Calculated properties

HSE06 predicts that Cl substituting for S (next to 2 Hf and 1 Zr) in a sheet of HfZrTiS6 (5.56% Cl) (remark: doubtful: the k-mesh, or the interpolation on it, may be too coarse) has a calculated widest DOS gap near the Fermi level EF of 1.604 eV and a calculated energy of the lowest unoccupied state relative to the highest occupied state of 1.604 eV.

PBEsol gives a selenium-on-tellurium substitution (Se_{Te}) (5-fold site) in La4Te7 (space group Cmm2) (substitution level 1/21) an electronic density of states near the Fermi level (within about 0.4 eV) of 0.159 states/eV per atom.